- La11TcTe12S6 (Cm): r²SCANh maximum local moment m_max 2.83 μB, saturation magnetisation μ_0M_s 0.00 T, min(E_non-FM) − E_FM -2 meV per magnetic atom
- KBa7Ni9Ru3Zn4GeAs15 (Pmm2): r²SCAN maximum local moment m_max 0.33 μB, saturation magnetisation μ_0M_s 0.01 T, absolute spin polarisation at the Fermi level 3 %, min(E_non-FM) − E_FM 7 meV per magnetic atom
- Ta4Co3Au2 (I4/mmm): r²SCAN (remark: the magnetic order is undecided) maximum local moment m_max 1.68 μB, saturation magnetisation μ_0M_s 0.43 T, absolute spin polarisation at the Fermi level 8 %, min(E_non-FM) − E_FM 1 meV per magnetic atom
- Ge2VO6 (P42/mnm): r²SCAN+U maximum local moment m_max 0.82 μB, saturation magnetisation μ_0M_s 0.00 T, min(E_non-FM) − E_FM -8 meV per magnetic atom